DFT results

dissociation of adsorbed SiCl4 into adsorbed SiCl3 and Cl on the O-covered, Si-terminated Mo3Si(110) surface (16.3 O nm⁻²), lateral cell area: 1.35 nm² by harmonic transition-state theory on r2SCAN+rVV10//rev-vdW-DF2 (remark: the same calculation in rev-vdW-DF2 missed its lab check on clean surfaces' barriers; the barrier may be too high, as the path starts above the reactants' lowest state; the surface itself rearranges; counts from the reactant's rearranged layer; the top may be too high, as its layer is in a higher form than the reactant's; the search may have missed a lower arrangement of the layer; may include a further rebuilding of the surface; the barrier may be too low, as DFT didn't follow the whole path; a lower path may have been missed; may be too fast, as any rise to the separated fragments isn't counted) → log10 of the reactive uptake coefficient at 300 °C, excluding site blocking by the layer -12.8
the reaction Rh(acac)(cod)* → Rh(cyclo[CCH2CH2CHCHCH2CH2CH])(acac)* + H* on Rh(211) precovered with 7.9 NH per nm², 1.78 nm² cell, acac: acetylacetonate, cod: 1,5-cyclooctadiene by harmonic transition-state theory on rev-vdW-DF2 (remark: this method missed its lab check on clean surfaces' barriers; the surface itself rearranges; the layer rearranges into a higher form than its reference, and a lower one may exist; any barrier to entering the layer is left out; may be too fast, as any rise to the separated fragments isn't counted) → log10 of the reactive uptake coefficient at 300 °C, excluding site blocking by the layer -4.4
the reaction RuCl2(CO)3* → RuCl2(CO)2* + CO* on Ru(0001) precovered with 3.9 Cl per nm², 1.02 nm² cell by harmonic transition-state theory on optB88-vdW//rev-vdW-DF2 (remark: the same calculation in rev-vdW-DF2 missed its lab check on clean surfaces' barriers; the saddle has no imaginary mode on a rigid slab; the layer rearranges into a higher form than its reference, and a lower one may exist; any barrier to entering the layer is left out; may be too fast, as any rise to the separated fragments isn't counted) → log10 of the reactive uptake coefficient at 300 °C, excluding site blocking by the layer 0.0
HCOOH* dissociation into HCO* and OH* on Cl-precovered Mo(321) (7.2 Cl/nm²), lateral cell area: 1.11 nm² by harmonic transition-state theory on r2SCAN+rVV10//rev-vdW-DF2 (remark: the same calculation in rev-vdW-DF2 missed its lab check on clean surfaces' barriers; any barrier to entering the layer is left out) → log10 of the reactive uptake coefficient at 300 °C, excluding site blocking by the layer 0.0